crystal & system & theory & remark & result \\
\hline
AlH(CH3) adsorbed on Al-terminated θ-CuAl2(001) precovered with 2.2 hfac per nm² & 1.83 nm² cell, hfac: hexafluoroacetylacetonate & rev-vdW-DF2 & the layer rearranges into a lower form than its reference; the search may have missed a lower arrangement of the layer & net Bader charge on the adsorbate 0.18 e; work function change on adsorption -0.07 eV; highest harmonic wavenumber of the adsorbate 3026 cm-1 \\
CH3NH adsorbed on Al-terminated Al3Ta(110) & - & rev-vdW-DF2 & - & net Bader charge on the adsorbate -0.90 e; work function change on adsorption (one adsorbate per 1.4 nm²) -0.28 eV; highest harmonic wavenumber of the adsorbate 3325 cm-1 \\
N$_{2}$O on an a-SiO$_{2}$ surface with an OH density of 4.1 nm⁻² & undissociated, 0.69 molecules/nm² & r2SCAN+rVV10 & one small patch, and a learned potential made the glass; the surface is metastable, as it has a lower form & net Bader charge on the adsorbate 0.01 e; vacuum level shift on adsorption 0.00 eV \\
SiH$_{2}$I on Mo(110) & - & rev-vdW-DF2 & some starts fell apart, so it may be short-lived & net Bader charge on the adsorbate -0.56 e; work function change on adsorption (one adsorbate per 1.12 nm²) 0.14 eV; highest harmonic wavenumber of the adsorbate 1452 cm-1 \\
(3-aminopropyl)triethoxysilane adsorbed on β-Si3N4(0001) with 6.0 F and 6.0 NH per nm² & undissociated, 0.67 molecules/nm² & r2SCAN+rVV10 & - & net Bader charge on the adsorbate 0.06 e; vacuum level shift on adsorption -0.33 eV \\
Co(acac)2 adsorbed on Co/Si-terminated CoSi(100) precovered with 15.4 Si per nm² & 1.56 nm² cell, acac: acetylacetonate & rev-vdW-DF2 & the surface itself rearranges; the layer is metastable & net Bader charge on the adsorbate -0.30 e; work function change on adsorption -0.43 eV; highest harmonic wavenumber of the adsorbate 3100 cm-1 \\
Hf(NMe2)4 adsorbed on bare monoclinic ZrO2(-111) & coverage 0.75 per nm², intact & r2SCAN+rVV10 & - & net Bader charge on the adsorbate 0.10 e; vacuum level shift on adsorption -0.44 eV \\
Si-terminated IrSi(011) slab (axes b < a < c) carrying adsorbed CHCHCHCCH & - & rev-vdW-DF2 & - & net Bader charge on the adsorbate -1.53 e; work function change on adsorption (one adsorbate per 1.57 nm²) -0.28 eV; highest harmonic wavenumber of the adsorbate 3028 cm-1 \\
atomic F adsorbed on 4H-SiC(000-1), with one H on each top C atom & θ = 1.02 nm⁻² & r2SCAN+rVV10 & a bond of the surface opens & net Bader charge on the adsorbate -0.89 e; vacuum level shift on adsorption 0.59 eV; magnitude of the adsorbate's Hirshfeld spin moment 0.00 μB \\
cyclo[C(CH2CH3)CH2CH2CHCH] adsorbed on Rh(211) & - & rev-vdW-DF2 & - & net Bader charge on the adsorbate -0.04 e; work function change on adsorption (one adsorbate per 1.07 nm²) -0.98 eV; highest harmonic wavenumber of the adsorbate 3074 cm-1 \\
Hf(MeCp)2Me(OMe) adsorbed on W(110), with half a layer of O in threefold hollows (2×1) & coverage 0.59 per nm², intact & r2SCAN+rVV10 & at best metastable, as a reacted form is lower in r2SCAN+rVV10 & net Bader charge on the adsorbate 0.29 e; work function change on adsorption -1.58 eV \\
phenol adsorbed on TiN(111), with a full layer of NH in the places of the next N & undissociated, 1.08 molecules/nm² & r2SCAN+rVV10 & an idealized termination & net Bader charge on the adsorbate -0.02 e; work function change on adsorption 0.44 eV \\
SiCl$_{2}$ on clean NiSi(010) (Pnma setting, b the shortest axis) & undissociated, 0.89 molecules/nm² & r2SCAN+rVV10 & the thin slab distorts; the surface is metastable, as it has a lower form; at best metastable, as a reacted form is lower in r2SCAN+rVV10 & net Bader charge on the adsorbate -0.33 e; work function change on adsorption 0.16 eV \\
CH$_{3}$CH$_{2}$CH$_{2}$CH$_{2}$ on Ru(10-15) & - & rev-vdW-DF2 & - & net Bader charge on the adsorbate -0.21 e; work function change on adsorption (one adsorbate per 1.35 nm²) -0.52 eV; highest harmonic wavenumber of the adsorbate 3027 cm-1 \\
TiCl4 adsorbed on Ir(111), with a quarter layer of O in fcc hollows (2×2) & coverage 0.98 per nm², intact & r2SCAN+rVV10 & - & net Bader charge on the adsorbate 0.05 e; work function change on adsorption 0.26 eV \\
CF2 adsorbed on bare rutile TiO2(110) & coverage 0.87 per nm², intact & r2SCAN+rVV10 & - & net Bader charge on the adsorbate 0.11 e; vacuum level shift on adsorption 0.36 eV \\